DFT results

[DFT (r2SCAN)] NiP4Si (P21212), no spin: shear modulus = 86.5 GPa, Young's modulus = 213 GPa
[DFT (r2SCAN)] LuO6Sr2Ta (Fm-3m): shear modulus = 88 GPa, Young's modulus = 223 GPa
[r²SCAN+U] orthorhombic perovskite F3MnNa: shear modulus = 29 GPa, Young's modulus = 76 GPa
[DFT (r2SCAN)] AlCuPt2 (P4/mmm): shear modulus = 92 GPa, Young's modulus = 242 GPa
[DFT (r2SCAN)] BaLaN5Ta2 (P4/mmm): shear modulus = 93 GPa, Young's modulus = 239 GPa
[DFT (r2SCAN)] W3GeSi5 (I4mm): shear modulus = 199.2 GPa, Young's modulus = 462 GPa
[DFT (r2SCAN)] Zr3Cu4Cd (P4/mmm): shear modulus = 31 GPa, Young's modulus = 87 GPa
[r²SCAN+rVV10] AsHgO3 (P-31m): shear modulus = 24 GPa, Young's modulus = 66 GPa
[DFT (r2SCAN)] IrOs6 (Pnma): shear modulus = 266 GPa, Young's modulus = 660 GPa
[r²SCAN+rVV10] TlTaNiS3 (Cmcm): shear modulus = 33.4 GPa, Young's modulus = 84.8 GPa
[DFT (r2SCAN)] AlB2Mg2 (R-3m): shear modulus = 67 GPa, Young's modulus = 163 GPa
[DFT (r2SCAN)] Be3Ni7Zn2 (P4/mmm): shear modulus = 94 GPa, Young's modulus = 243 GPa
[DFT (r2SCAN)] Ge2Ni5Zn (Pmm2): shear modulus = 39 GPa, Young's modulus = 109 GPa
[r²SCAN+rVV10] Li2CrTi2OF14 (I41/a): shear modulus = 13 GPa, Young's modulus = 33.1 GPa
[DFT (r2SCAN)] Rh8Pd4Te5 (I4/m): shear modulus = 34 GPa, Young's modulus = 96 GPa
[DFT (r2SCAN)] layered α-AlLiO2: shear modulus = 115.4 GPa, Young's modulus = 278 GPa